Calculated properties

[LAK] tetragonal NbB2 in #141: calculated band gap = 0.00 eV [measured: NbB2 (AlB2 type, P6/mmm): band gap 0 eV (a metal, no gap)]
[HSE03] monoclinic La2Ir2Ni in #12: calculated band gap = 0.00 eV
[r²SCAN] rhombohedral CuAuSn in #166, with the lattice vectors of CuInSn: calculated band gap = 0.00 eV
[HSE06] CsMgI3 in P63/mmc: calculated band gap = 4.33 eV [measured: band gap 4.8 eV (CsNiCl3 type, approximate value)]
[HSE06] orthorhombic Mg2NiGa3 in #25, with the lattice vectors of Mg2PdGa3: calculated band gap = 0.00 eV
[r²SCAN] trigonal AlBNP in #156, biaxial ε∥ = +0.75%, (0001) plane: calculated band gap = 1.69 eV
[MN15-L] trigonal MgCd2Te3 in #156: calculated band gap = 1.46 eV
[r²SCAN] orthorhombic MgCuAl in #63: calculated band gap = 0.00 eV
[DSH+SOC] rhombohedral ordered Cd0.5Hg0.25Zn0.25S in #160, +2% [1-100] uniaxial strain: calculated band gap = 1.89 eV
[HSE06] KNaMg2Si4O10F2 in C2/m: calculated band gap = 7.18 eV
[r²SCAN] rhombohedral Li2NaInCl6 in #146: calculated band gap = 4.33 eV
[rVV10] rhombohedral Pd3SeS5 in #146: calculated band gap = 0.00 eV